{"compound": "rhombohedral Co-Pd-Ni compound Co2PdNi2", "space_group": "R3m", "method": "DFT-PBEsol", "a [Å]": 2.537, "c lattice constant [Å]": 30.70}
{"compound": "tetragonal Y-Co-Zn compound Y2CoZn", "space_group": "P4/mmm", "method": "OFR2", "density of electronic states g(E) within roughly 0.2 eV on either side of the Fermi level [states/eV per atom]": 0.676, "Fermi velocity averaged over the Fermi surface [10⁵ m/s]": 4.235, "spin polarization near the Fermi level [%]": -2.44, "maximum site-projected spin moment [Bohr magnetons]": 1.075}
{"compound": "ZrTiCSe", "space_group": "P63mc", "method": "DFT (r2SCAN)", "density of electronic states g(E) within roughly 0.4 eV on either side of the Fermi level [states/eV per atom]": 0.283}
{"compound": "orthorhombic hafnium tungsten titanium oxide HfW2TiO8", "space_group": "Imm2", "method": "PET-OMAD-S (machine-learned potential)", "arithmetic mean of the Voigt and Reuss shear moduli [GPa]": 88.53, "isotropic Young's modulus in the Voigt–Reuss–Hill (VRH) scheme [GPa]": 236.8, "Poisson's ratio (Hill)": 0.338, "longitudinal wave velocity of the polycrystalline aggregate [km/s]": 6.390, "transverse sound velocity vt of the polycrystalline aggregate [km/s]": 3.165, "Debye temperature (elastic) [K]": 471.2}
{"compound": "V7Rh", "space_group": "Im-3m", "system": "Cu substituting for Rh, 1 in 4", "method": "MACE-MPA-0 (machine-learned potential)", "substitutional energy [eV]": 1.60}
{"compound": "tetragonal Ag-Cu compound AgCu9", "space_group": "P4/m", "system": "neutral missing Cu atom (next to 12 Cu), supercell of 30 atoms", "method": "r²SCAN+D3(BJ)+SOC", "density of electronic states g(E) within roughly 0.4 eV on either side of the Fermi level [states/eV per atom]": 0.282}
{"compound": "orthorhombic ruthenium tungsten oxide RuWO5", "space_group": "Pmma", "method": "DFT-PBEsol", "volume per atom [A^3/atom]": 12.8}
{"compound": "Nb4WGe3", "space_group": "I4/mcm", "system": "(101) surface, 11.4 Å film", "method": "vdW-DF2", "density of electronic states g(E) within roughly 0.2 eV on either side of the Fermi level [states/eV per atom]": 0.556}
{"compound": "CsK2InBr4", "space_group": "I4/mmm", "method": "r²SCAN-L", "E_form [eV per atom]": -1.69}
{"compound": "monoclinic ZrTe2S", "space_group": "P21/m", "method": "rMS-RPBEl", "remark": "doubtful: it includes the strain energy of another functional's geometry", "E_form [eV per atom]": -0.85}
{"compound": "platinum iron oxide PtFeO2", "system": "film, in (11-20) orientation,, thickness ≈ 8 Å, indices referred to the ordered cell, Cr substituted for the outermost Fe", "method": "hybrid DFT (HSE06)", "net spin moment [μ_B/atom]": 0.38}
{"compound": "orthorhombic BSF", "space_group": "Amm2", "system": "Br-for-S substitution, 1-in-8 replacement", "method": "r²SCAN+rVV10", "remark": "doubtful: the moment doesn't fit the electron count, so bands are partly filled on this k-mesh", "total spin magnetic moment of the cell [Bohr magnetons]": 0.843, "maximum site-projected spin moment [Bohr magnetons]": 0.052}